| Formula | Symmetry | System | Method | Remark | Result | measured |
|---|---|---|---|---|---|---|
| AgCrWS4 | #10 | - | DFT (PBE) | - | magnetic moment 0.2 μB per atom | - |
| Hf3ZrNb2N6 | #156 | - | PET-OMat-S (machine-learned potential) | - | volume 12 Å³ per atom | - |
| SrAg4PSb | #160 | -1% biaxial strain in the (0001) plane | PET-OMat-S (machine-learned potential) | - | energy relative to the unstrained cell 1.898 meV/atom; mean in-plane stress, positive in tension -1.388 GPa | - |
| SnSiO4 | #31 | +1% biaxial strain in the (001) plane, other dimensions held | vdW-DF-C09 | - | electron effective mass 0.27 electron masses | - |
| ilmenite (TiFeO3) | - | +2% biaxial strain in the (0001) plane | DFT (PBE) | - | magnetic moment 0.8 μB per atom | - |
| GaBAsSb | R3m | - | PET-OMAD-S (machine-learned potential) | - | volume 20 Å³ per atom | - |
| BiSb5Te9 | - | isolated sheet, +2% uniaxial strain in its plane, at right angles to a shortest lattice vector | DFT (PBE) | - | hole mass (harmonic mean over directions) 0.886 m_e; energy relative to the unstrained cell 2.173 meV/atom; uniaxial stress, positive in tension 1.066 N/m | - |
| smithsonite (ZnCO3) | #167 | at 10 GPa | optB88-vdW | - | electron effective mass 0.74 electron masses | - |
| PbSnO2Te | I4mm | - | SevenNet-l3i5 (machine-learned potential) | - | formation energy -0.9 eV per atom | - |
| L11 NiCu | #166 | - | EAM (force field) | - | volume 11 Å³ per atom | - |
| ZrSSe | P3m1 | - | vdW-DF-cx | - | calculated band gap 0.4 eV | ZrSSe (P-3m1): band gap 1.46 eV (single crystal, n-type, approximate) |
| Mg2InGaO5 | #194 | - | DFT-LDA | doubtful: it includes the strain energy of another functional's geometry | formation energy -2.3 eV per atom | - |